First-principles data

| crystal | system | method | remark | potential energy U, with U = 0 for the slab at rest and the projectile infinitely far away [eV] |
|---|---|---|---|---|
| rearranged form of amorphous Al2O3 with F | one impact of a neutral 50 eV Ar atom, incident along the normal, aimed at a point 0.1 Å from the highest Al atom, on a line that passes 0.84 Å from F 1.3 Å above the top and 0.10 Å from Al at the top, slab at 0 K, at the moment of the greatest force on the projectile | RPBE on r²SCAN geometries | not checked against measurements; one trajectory, not a mean; a learned potential made the glass | 12.33 |